zinc blende CdTe, bismuth atom occupying a tellurium lattice site / hybrid DFT (HSE06) / closest bismuth–cadmium distance, charge state +1 2.88 Å / Bi displacement from the ideal lattice site, charge state +1 0.08 Å / closest bismuth–cadmium distance, charge state 0 2.81 Å / Bi displacement from the ideal lattice site, charge state 0 0.02 Å